Computed values

amorphous Al2O3 with 7.2×10¹⁴ OH/cm², tricarbonyl(cycloheptatriene)molybdenum adsorbed on a full inhibitor layer of acetylacetone (enol) (bound by Hacac + OH* → C5H7O2* + H2O; 3.6 per nm²), less one molecule per cell,, 1.11 nm² cell, gas at 10 Pa by transition-state theory on HSE06-D3(BJ)//r2SCAN+rVV10 (remark: not checked against measurements; one patch of a glass that a learned potential made; the slab has a lower form; with estimated vibrations) => log10 of the equilibrium fractional coverage by the intact molecule at 250 °C, ignoring reactions -7.8
bare ruthenium(0001), (cyclopentadienyl)tris(dimethylamido)hafnium adsorbed on a full inhibitor layer of 1,3-dimethylimidazol-2-ylidene (bound by IMe → C5H7N2* + ½ H2; 3.8 per nm²), less one molecule per cell,, 1.57 nm² cell, gas at 10 Pa by transition-state theory on r2SCAN+rVV10 (remark: not checked against measurements; with estimated vibrations) => log10 of the equilibrium fractional coverage by the intact molecule at 250 °C, ignoring reactions -5.0
amorphous SiO2 with 4.1×10¹⁴ OH/cm², tricarbonyl(trimethylenemethane)ruthenium adsorbed on a full inhibitor layer of pivalic acid (bound by tBuCOOH + OH* → C5H9O2* + H2O; 2.8 per nm²), 1.45 nm² cell, gas at 10 Pa by transition-state theory on r2SCAN+rVV10 (remark: not checked against measurements; one patch of a glass that a learned potential made; the slab has a lower form; with estimated vibrations) => log10 of the equilibrium fractional coverage by the intact molecule at 250 °C, ignoring reactions -8.3
amorphous Si3N4 with 4.3 NH2 and 4.3 NH per nm², bis(2,4-dimethylpentadienyl)ruthenium adsorbed, 1.16 nm² cell, gas at 10 Pa by transition-state theory on HSE06-D3(BJ)//r2SCAN+rVV10 (remark: not checked against measurements; one patch of a glass that a learned potential made; the slab has a lower form) => log10 of the equilibrium fractional coverage by the intact molecule at 250 °C, ignoring reactions -4.9